CsNiCoCl6 (space group P312) was studied in r2SCAN+U+rVV10, where its magnetisation equals 0.094 T.

tetragonal NiRhSn (space group P4/nmm, tetragonal) was studied in r²SCAN, where its interband ε2 (0.5 eV) equals 47, its interband ε2 (0.75 eV) equals 41, its interband ε2 (1 eV) equals 26, its interband ε2 (1.25 eV) equals 19, its interband ε2 (1.5 eV) equals 21 and its interband ε2 (2 eV) equals 20.